- Tl4Sc2InLuSe8 (No. 12): r2SCAN mean distance from Lu to its 6 nearest neighbours 2.809 Å, mean distance from In to its 6 nearest neighbours 2.788 Å
- Sc3LuCS3 (No. 38): r2SCAN mean distance from Lu to its 6 nearest neighbours 2.610 Å
- ScLu3CS3 (No. 38): r2SCAN mean distance from Lu to its 6 nearest neighbours 2.639 Å